Compound  System  Method  Remark  net Pt deposition per ALD cycle at 200 °C [atoms/nm²]  net Pt deposition per ALD cycle at 300 °C [atoms/nm²]  net Pt deposition per ALD cycle at 400 °C [atoms/nm²]
thermal ALD of Pt on Pt(111) from Pt(acac)2, then CH3CH2I, then H2  doses: 10 Pa for 2 s then 100 Pa for 10 s then 100 Pa for 10 s, with 5 s purges, acac: acetylacetonate  a mean-field microkinetic model on rev-vdW-DF2 (worse than guessing on published processes)  this model missed its lab check; the model has no sink for the precursor's carbon, so any that stays limits growth; by-products leave only because the model's crowding weakens their binding; self-limited growth  0.36  1.6  0.95